TiGeSb in P4/nmm by phonons alone in r2SCAN, at 300 K → electron MFP at 300 K from r²SCAN 7.5 nm
rhombohedral Au7Rb4Sn2 in #166 by phonons alone in r2SCAN, at 300 K → electron MFP at 300 K from r²SCAN 5.5 nm
tetragonal Au2CaPd4Y in #139 by phonons alone in r2SCAN, at 300 K → electron MFP at 300 K from r²SCAN 46.3 nm
tetragonal H2ZnZr2 in #139 by phonons alone in r2SCAN, at 300 K → electron MFP at 300 K from r²SCAN 4.9 nm
tetragonal BaLi2Pd2 in #123 by phonons alone in r2SCAN, at 300 K → electron MFP at 300 K from r²SCAN 18.3 nm
Li2YCu2Si2 in R-3m by phonons alone in r2SCAN, at 300 K → electron MFP at 300 K from r²SCAN 14.8 nm
ThSbSe in P4/nmm by phonons alone in r2SCAN, at 300 K → electron MFP at 300 K from r²SCAN 8.7 nm
cubic Rh2Sb in #225 by phonons alone in r2SCAN, at 300 K → electron MFP at 300 K from r²SCAN 22.3 nm
orthorhombic In4NiSr in #63 by phonons alone in r2SCAN, at 300 K → electron MFP at 300 K from r²SCAN 10.4 nm
MnP-type PdSi by phonons alone in r2SCAN, at 300 K → electron MFP at 300 K from r²SCAN 9.6 nm
trigonal InRhTe2 in #164 by phonons alone in r2SCAN, at 300 K → electron MFP at 300 K from r²SCAN 7.8 nm
tetragonal CuLi2Sn2 in #141 by phonons alone in r2SCAN, at 300 K → electron MFP at 300 K from r²SCAN 15.2 nm
hexagonal Ga2La in #191 by phonons alone in r2SCAN, at 300 K → electron MFP at 300 K from r²SCAN 4.0 nm
fluorite-type H2La by phonons alone in r2SCAN, at 300 K → electron MFP at 300 K from r²SCAN 8.3 nm
AsCNb2 MAX phase by phonons alone in r2SCAN, at 300 K → electron MFP at 300 K from r²SCAN 7.3 nm
Ca2CoRhH6 in Fm-3m by phonons alone in r2SCAN, at 300 K → electron MFP at 300 K from r²SCAN 37.5 nm
cubic NiZn2Zr in #216 by phonons alone in r2SCAN, at 300 K → electron MFP at 300 K from r²SCAN 5.1 nm
hexagonal BeSiTh in #194 by phonons alone in r2SCAN, at 300 K → electron MFP at 300 K from r²SCAN 27.3 nm
WC-type AsTa by phonons alone in r2SCAN, at 300 K → electron MFP at 300 K from r²SCAN 28.1 nm
rhombohedral Cu2HLi2 in #166 by phonons alone in r2SCAN, at 300 K → electron MFP at 300 K from r²SCAN 21.3 nm
tetragonal HLaScSi in #139 by phonons alone in r2SCAN, at 300 K → electron MFP at 300 K from r²SCAN 9.4 nm
Ba2Al2I in P63/mmc by phonons alone in r2SCAN, at 300 K → electron MFP at 300 K from r²SCAN 4.7 nm
hexagonal H2Ni2Th in #191 by phonons alone in r2SCAN, at 300 K → electron MFP at 300 K from r²SCAN 6.3 nm
monoclinic Au3PdSc in #8 by phonons alone in r2SCAN, at 300 K → electron MFP at 300 K from r²SCAN 10.7 nm
cubic AgLiMgZn in #216 by phonons alone in r2SCAN, at 300 K → electron MFP at 300 K from r²SCAN 16.1 nm
1T-TiTe2 in P-3m1 by phonons alone in r2SCAN, at 300 K → electron MFP at 300 K from r²SCAN 4.6 nm
orthorhombic HTa in #66 by phonons alone in r2SCAN, at 300 K → electron MFP at 300 K from r²SCAN 16.1 nm
tetragonal BeNi2Zn2 in #139 by phonons alone in r2SCAN, at 300 K → electron MFP at 300 K from r²SCAN 18.2 nm
epsilon-NTa in #189 by phonons alone in r2SCAN, at 300 K → electron MFP at 300 K from r²SCAN 33.6 nm
Sc2B2S in P-6m2 by phonons alone in r2SCAN, at 300 K → electron MFP at 300 K from r²SCAN 8.9 nm
hexagonal GeNi2Ra in #194 by phonons alone in r2SCAN, at 300 K → electron MFP at 300 K from r²SCAN 5.2 nm
SrZnSi in P63/mmc by phonons alone in r2SCAN, at 300 K → electron MFP at 300 K from r²SCAN 10.8 nm